{"formula": "CsLaSSe", "sg": "R3m", "xc": "PET-OMat-S (machine-learned potential)", "remark": "without LO-TO splitting", "highest-frequency Γ mode without LO–TO splitting [cm^-1]": 206}
{"formula": "B2 Mg1 N4 Si1", "sg": "I-42m, no. 121", "xc": "DFT-r2SCAN", "remark": "without LO-TO splitting", "highest-frequency Γ mode without LO–TO splitting [cm^-1]": 962}
{"formula": "As2 S1 Sc3", "sg": "P-3m1, no. 164", "case": "+1.2% (0001) biaxial strain", "xc": "DFT-HSE06", "remark": "without LO-TO splitting", "highest-frequency Γ mode without LO–TO splitting [cm^-1]": 288}
{"formula": "BaYB2O6", "sg": "R-3", "case": "on the lattice of BaScB2O6", "xc": "DFT-PBEsol", "remark": "without LO-TO splitting", "highest-frequency Γ mode without LO–TO splitting [cm^-1]": 1284}
{"formula": "La-Ag-Ga compound LaAg4Ga2", "sg": "I4/mmm, no. 139", "xc": "DFT-PBEsol", "remark": "without LO-TO splitting", "highest-frequency Γ mode without LO–TO splitting [cm^-1]": 203}
{"formula": "Pb2ZnI6", "sg": "P-31m", "case": "on the lattice of Pb2CdI6", "xc": "rVV10", "remark": "without LO-TO splitting", "highest-frequency Γ mode without LO–TO splitting [cm^-1]": 117}
{"formula": "Br4 Cl1 I1 La2", "sg": "Amm2, no. 38", "case": "under 4 GPa", "xc": "DFT-PBEsol", "remark": "without LO-TO splitting", "highest-frequency Γ mode without LO–TO splitting [cm^-1]": 202}
{"formula": "K2Na2TiTe4 (potassium sodium titanium telluride)", "sg": "C222, no. 21", "case": "+1% (100) biaxial strain", "xc": "DFT-PBEsol", "remark": "without LO-TO splitting", "highest-frequency Γ mode without LO–TO splitting [cm^-1]": 285}
{"formula": "Li2TlCl3 (lithium thallium chloride)", "sg": "Immm, no. 71", "xc": "PET-MAD-S 1.6 (machine-learned potential)", "remark": "without LO-TO splitting", "highest-frequency Γ mode without LO–TO splitting [cm^-1]": 345}
{"formula": "Ni-Al compound Ni5Al3", "sg": "Im-3m, no. 229", "xc": "DFT-r2SCAN", "remark": "without LO-TO splitting", "highest-frequency Γ mode without LO–TO splitting [cm^-1]": 385}
{"formula": "Ba1 Fe1 O6 S1", "sg": "P312, no. 149", "xc": "SevenNet-l3i5 (machine-learned potential)", "remark": "without LO-TO splitting", "highest-frequency Γ mode without LO–TO splitting [cm^-1]": 695}
{"formula": "B2 Nb4 Sn1 Te1", "sg": "P-6m2, no. 187", "case": "-1.2% strain applied along the [11-20] axis", "xc": "MACE-MPA-0 (machine-learned potential)", "remark": "without LO-TO splitting", "highest-frequency Γ mode without LO–TO splitting [cm^-1]": 478}